DFT results

At the TASK level, oxygen vacancy near the a-ZrO₂/a-Al₂O₃ interface (0.9 Å into the amorphous Al2O3 from interface 1, at a site bonded to 2 Al + 1 Zr) (remark: one site in one model; includes a wider rearrangement of the stack; not converged with the cell's size; a lower structure may be missing; the same calculation in HSE06 missed its lab check) shows an effective correlation energy U (charge +1) of -0.05 eV.
At the r2SCAN+rVV10 level, one CH4 molecule in amorphous SiO₂ (low density) (at one cell's bottleneck, in a ring of 10 Si and 10 O atoms, centred 2.07 Å from the nearest atom of the undisturbed glass, closest contact H to O 2.31 Å, at the transition state) (remark: the glass is a bond-switching model) shows a harmonic wavenumber of the guest with the glass held still (13th highest mode) of 260 cm-1 and a harmonic wavenumber of the guest with the glass held still (14th highest mode) of 190 cm-1.
According to DFT-r2SCAN, a regular Al-O bond near the interface of Al2O3 on Ge(001) (0.9 Å into the amorphous Al2O3 from interface 1, the upper (001) face of Ge against Al2O3, total charge 0, reaction: Al-O + H2 → Al-H + H-O) (remark: one path at one site in one model; the end is hardly a minimum; not checked against measurements) has an energy of the final state relative to the neutral site alone and H2 in the gas of 2.31 eV.
According to PBEsol + Landauer transport, Al substituting for Ru at the asymmetric 35.4° grain boundary (1 -4 1)/(-11 -4 5) (Σ27) in CsCl-type RuAl (lowest arrangement found, 7.06 antisite atoms per nm²) (remark: the same calculation in r2SCAN missed its lab check on pure metals' clean boundaries; includes any change in the boundary's own structure; a lower structure may exist; may depend on the cell's size) has a specific resistance added to the clean boundary's of 1.14 fΩ m².
At the one-shot HSE06 on r2SCAN+rVV10 orbitals and geometries level, an unsupported (100) nanosheet comprising 6 cationic layers of m-HfO₂ (P21/c) (with 2 HCl taken up on each face per 27 Å² cell) (remark: not checked against measurements; sensitive to the arrangement of H; the k-mesh can miss a band edge) shows an electron affinity (from the bulk band edge, mean of both faces) of 3.60 eV.
According to DFT-r2SCAN, an O vacancy in amorphous InGaZnO4 of low density (5.24 g/cm³) (mean over O sites bonded to 3 In + 1 Zn) (remark: a learned potential made the glass; not checked against measurements) has an energy relative to the average O site (charge +2) of -0.31 eV.
According to r2SCAN-D4//ωB97X-D3(BJ), gaseous RuMe2 (name: dimethylruthenium) (remark: not checked against measurements; a ground state's spin is unsure) has an adiabatic electron affinity of 0.74 eV and an anion vertical detachment energy of 1.55 eV.
At the transition-state theory on HSE06-D3(BJ)//r2SCAN+rVV10 level, the etch step (*Ge)SiF3 + HF(g) → *GeH + SiF4(g) (HF breaking the last Si-Ge back bond; once the site has reacted with 2 HF) on Si0.5Ge0.5(100)-(2×1), with one H on each dimer atom (at a site where one Si atom starts bonded to F at 1.58, F at 1.59, F at 1.59, Ge at 2.37 Å, 1.22 nm² cell) (remark: r2SCAN+rVV10 missed its lab check on barriers; one random arrangement of the alloy) shows a log10 of the rate of crossing the barrier in s⁻¹ (from the gas at 1 Torr, per free site, 25 °C) of -19.3, a log10 of the rate of crossing the barrier in s⁻¹ (from the gas at 1 Torr, per free site, 250 °C) of -9.9, a log10 of the rate of crossing the barrier in s⁻¹ (from the gas at 1 Torr, per free site, 600 °C) of -4.8, a log10 of the rate constant of crossing the barrier in s⁻¹ (from the adsorbed state, 25 °C) of -13.2 and a log10 of the rate constant of crossing the barrier in s⁻¹ (from the adsorbed state, 250 °C) of -2.5.
At the rev-vdW-DF2 level, Rh(acac)3 in the solid state (molecular crystal, space group P21/c, 4 formula units per primitive cell, hypothetical packing copied from the Cr analogue) (remark: this method missed its lab check on differences between like compounds; this functional's sublimation energies depend on the pseudopotentials) shows a static sublimation energy (no vibrations) of 147.3 kJ/mol, a sublimation enthalpy at 298 K of 140.5 kJ/mol, an energy to separate the crystal into unrelaxed molecules of 154.6 kJ/mol and an energy change of a free molecule on relaxing from its shape in the crystal of -7.3 kJ/mol.
According to transition-state theory on optB88-vdW//r2SCAN+rVV10, the reaction [C4H9S]* + Ru(dmbd)(CO)3 → [C4H9S]Ru(dmbd)(CO)2* + CO (Ru(dmbd)(CO)3 = tricarbonyl(2,3-dimethylbutadiene)ruthenium) at a full inhibitor layer of butanethiol (bound by BuSH → C4H9S* + ½ H2; 6.1 per nm²), less one molecule per cell, on bare Cu(111) (1.48 nm² cell, gas at 10 Pa) (remark: not checked against measurements; a higher saddle may lie on the way; a spectator ligand has slipped on or left its metal; with estimated vibrations) has a log10 of the rate constant of the reaction from the adsorbed state in s⁻¹ (250 °C) of -24.4.
At the ωB97M-V/SMD//B3LYP-D4 level, the third intermediate in the aqueous cleavage of the Si-N bond of Si(NH2)(OH)2-N(SiH3)2 (a cluster model of silicon nitride) by water (helped by H3PO4) (3 further explicit waters, etchant at 1 mol/L, associative path; at this point: adduct) shows a Si-N Wiberg bond order (bond to the leaving group) of 0.41, an intrinsic atomic orbital charge on the central Si of 1.83 e and an intrinsic atomic orbital charge on the leaving N of -1.10 e.
At the r2SCAN+rVV10 level, the reaction Hhfac → hfac* + H* (by O-H scission, with the H going to the surface's N; Hhfac = hexafluoroacetylacetone (enol)) on bare TiN(100) (1.16 nm² cell) shows a H-N distance at the transition state (a bond that the reaction forms) of 1.27 Å, a O-H distance at the transition state (a bond that the reaction breaks) of 1.22 Å, a lower bound on the transition state's imaginary frequency of 1076 cm-1 and a zero-point correction to the transition-state energy (relative to the separated reactants) of -0.16 eV.
According to transition-state theory with Eckart tunneling on ωB97M-V//ωB97X-D3(BJ), gas-phase protolytic ligand exchange between NbCl₅ and (CH₃)₃CNH₂ forming Nb((CH₃)₃CNH)Cl₄ and HCl (remark: this method missed its lab check on rates) has a log10 of the rate constant in cm³ molecule⁻¹ s⁻¹ (100 °C, high-pressure limit) of -19.6, a log10 of the rate constant in cm³ molecule⁻¹ s⁻¹ (200 °C, high-pressure limit) of -18.6, a log10 of the rate constant in cm³ molecule⁻¹ s⁻¹ (300 °C, high-pressure limit) of -17.9 and a log10 of the rate constant in cm³ molecule⁻¹ s⁻¹ (400 °C, high-pressure limit) of -17.5.
According to r2SCAN ΔSCF, O substituting for N in β-silicon nitride (charge +1, on the N site with 3 Si at 1.73 Å, atom: N with 3 Si at 1.71 to 1.75 Å, 2.8 Å from the defect) (remark: such values missed their lab check) has a core-level N 1s binding-energy shift (relative to the same site in the perfect crystal) of 0.76 eV, a core-level N 1s binding-energy shift (relative to the mean over N's sites in the perfect crystal) of 0.86 eV, an initial-state part of the N 1s shift (relative to the same site in the perfect crystal) of 0.76 eV and a final-state (screening) part of the N 1s shift (relative to the same site in the perfect crystal) of 0.00 eV.
According to RPBE, the Pt–vacancy pair moving on the Ti sublattice in C54-titanium disilicide (path: the lowest for long-range travel along one line) (remark: a rival form or path lies close; not checked against measurements) has a lowest principal value of the saddle's elastic dipole less the ground state's orientation average (positive if it expands the crystal) of 0.5 eV, a middle principal value of the saddle's elastic dipole less the ground state's orientation average (positive if it expands the crystal) of 7.6 eV and a highest principal value of the saddle's elastic dipole less the ground state's orientation average (positive if it expands the crystal) of 16.9 eV.
At the B2GP-PLYP-D3(BJ)//ωB97X-D3(BJ) level, the gas-phase dissociative ionization e⁻ + CH2=C=CH2 → CH2C≡CH + H⁺ + 2 e⁻ (parent molecule: allene) (remark: this method's mean absolute error is over its lab check's limit) shows a thermochemical threshold energy at 0 K of 17.34 eV.
At the RPBE//rev-vdW-DF2 level, cyclo[CH(Si)CHCHCHCH]/RhSi(011) (MnP type, Si termination, axes b < a < c) (remark: the same calculation in rev-vdW-DF2 missed its lab check) shows a formation energy (against SiH4(g), CH4(g) and H2(g)) of 6.27 eV.
At the DD-PBE0 on HSE06 geometries level, the complex formed by C substituting for O and a H interstitial defect in alpha-alumina (#167) (charge 0, spin 1/2, about C1 symmetry, nucleus: C with 1 H at 1.09 Å and 4 Al at 1.96 to 2.08 Å, part of the defect and with the most spin) shows an isotropic ¹³C hyperfine coupling a of 51.3 MHz, an axial ¹³C hyperfine coupling b (A∥ = a + 2b) of 67.9 MHz and a net spin on the atom (in its Voronoi cell) of 0.664 electrons.
According to DFT-HSE06, Cu substituting for Mo in 3R-molybdenum disulfide (remark: this method missed its lab check) has a highest stable charge of 0.00 e and a lowest stable charge of -2 e.
According to r2SCAN+rVV10 on r2SCAN geometries, (111) cleavage through a layer of interstitial H in aluminum (#225) (7.26 H per nm² or 1 per 2 primitive cells of the plane, neutral cell, cut between atomic planes 2.30 Å apart) has a change in the relaxed work of separation per H atom (its segregation energy from the crystal to the new surface, negative if it embrittles) of -0.61 eV and a relative change in the relaxed work of separation (from the pure crystal's) of -32.4 %.
At the r2SCAN+rVV10//rev-vdW-DF2 level, BN(C(CH₃)(NCH₃))(CH₃)* → Me-amd* + B* on Rh(111) (Me-amd: N,N'-dimethylacetamidinate) (remark: not checked against measurements; the slab's lower magnetic state isn't used) shows a reaction energy (each species adsorbed separately) of 0.89 eV.
According to rev-vdW-DF2, SiMe4 adsorbed on Ir(111), with a quarter layer of O in fcc hollows (2×2) (coverage 0.98 per nm², intact) has a shortest bond from adsorbate H to surface Ir of 2.01 Å.
At the DFT-HSE06 level, Co diffusing interstitially in bixbyite indium oxide (path: the lowest for long-range travel, charge +2) (remark: a rival form or path lies close; not checked against measurements) shows a migration volume (positive if pressure raises the barrier) of 6.4 Å³.
According to r2SCAN-D4//ωB97X-D3(BJ), gaseous BCl2(OSiH3) (name: dichloro(siloxy)borane) (remark: not checked against measurements) has a vertical ionization energy of 10.84 eV and an adiabatic ionization energy of 10.35 eV.